Within PET-OMAD-S (machine-learned potential), RbBaHgAs (space group F-43m) is found to have an E_f of -0.56 eV per atom.

orthorhombic Ga2Al2N3Sb (space group Cmm2) was studied in PET-OMAD-S (machine-learned potential), where its E_f equals -0.30 eV per atom.

Within DFT (r2SCAN), orthorhombic BeHgCdS3 (space group Imm2) is found to have an E_f of -0.68 eV per atom.

Within DFT (PBEsol), monoclinic Mg2Cd2Zn2Te5S (space group C2) is found to have an E_f of -0.58 eV per atom.

Within rVV10, TiMoS3Se (space group P3m1) is found to have an E_f of -1.03 eV per atom.

rhombohedral Ta3MoO6 (space group R3) was studied in hybrid DFT (HSE06) (remark: doubtful: it includes the strain energy of another functional's geometry), where its E_f equals -2.02 eV per atom.

Within DFT (r2SCAN), monoclinic CsRbPb2STe2 (space group Cm) is found to have an E_f of -0.85 eV per atom.

Within PET-OMat-S (machine-learned potential), orthorhombic Ag2SnS2Te (space group Imm2) is found to have an E_f of -0.21 eV per atom.

Within vdW-DF-cx, hexagonal MnAu5 (space group P-62m) is found to have an E_f of -0.01 eV per atom.

Within SevenNet-l3i5 (machine-learned potential), InGa4As3Sb2 (space group R3m) is found to have an E_f of -0.22 eV per atom.

Within r2SCAN+rVV10, hexagonal MoCu3 (space group P63/mmc) is found to have an E_f of 0.36 eV per atom.

Within DFT (r2SCAN), CdHg3Se3Te (space group R3m) is found to have an E_f of -0.35 eV per atom.